Ir₂PtCoSi₄ (Pm) by PBEsol → mean density of states in a window of roughly ±0.2 eV centred on E_F 0.272 states/eV per atom
gamma-TiH (P4₂/mmc), (001) in-plane biaxial strain of +2.4% by WC → mean density of states in a window of roughly ±0.2 eV centred on E_F 0.592 states/eV per atom, mean Fermi velocity ⟨v_F⟩ 2.487 10⁵ m/s, total energy per atom referenced to zero strain 6.298 meV per atom, ⟨σ_∥⟩ (tension positive) 4.102 GPa
Nb₄CN₃ (P3̄m1) by PBE → mean density of states in a window of roughly ±0.2 eV centred on E_F 0.309 states/eV per atom
VTi₂TaSi₄ (Pmm2), under 8 GPa by PBEsol → mean density of states in a window of roughly ±0.2 eV centred on E_F 0.563 states/eV per atom
Ge₂BiGaTe₅ (P3m1) by r2SCAN+rVV10 (remark: doubtful: the cells may differ in a second way, such as a distortion that only some of them made, so their differences needn't come from the stated change) → mean density of states in a window of roughly ±0.2 eV centred on E_F 0.357 states/eV per atom
TaHfC₂ (R3̄m), (0001) in-plane biaxial strain of -0.5% by PBE → mean density of states in a window of roughly ±0.2 eV centred on E_F 0.225 states/eV per atom, total energy per atom referenced to zero strain 1.115 meV per atom, ⟨σ_∥⟩ (tension positive) -2.994 GPa
ZrCl, two-dimensional structure, biaxially strained in plane by -0.8% by PBEsol → mean density of states in a window of roughly ±0.2 eV centred on E_F 0.274 states/eV per atom, total energy per atom referenced to zero strain 1.328 meV per atom, mean in-plane 2D stress (positive = tensile) -1.134 N/m
PbCdMnFe (P4mm) by PBEsol → mean density of states in a window of roughly ±0.2 eV centred on E_F 0.877 states/eV per atom, mean Fermi velocity ⟨v_F⟩ 2.772 10⁵ m/s, spin polarisation near the Fermi level -61.47 %, maximum spin magnetic moment on a single atom 3.509 μ_B
beta1-AlCu₃, under 12 GPa by LDA → mean density of states in a window of roughly ±0.2 eV centred on E_F 0.254 states/eV per atom, mean Fermi velocity ⟨v_F⟩ 12.03 10⁵ m/s
CrVN₂ (P6₃/mmc) by vdW-DF2 (remark: doubtful) → mean density of states in a window of roughly ±0.2 eV centred on E_F 0.426 states/eV per atom
ReW₂S₃Se₃, two-dimensional structure by PBE (remark: doubtful) → mean density of states in a window of roughly ±0.2 eV centred on E_F 0.422 states/eV per atom, spin polarisation near the Fermi level 22.77 %
ReTiSe₄ (P6̄m2) by PBE+D3(BJ) → mean density of states in a window of roughly ±0.2 eV centred on E_F 0.678 states/eV per atom, spin polarisation near the Fermi level 23.72 %, maximum spin magnetic moment on a single atom 0.262 μ_B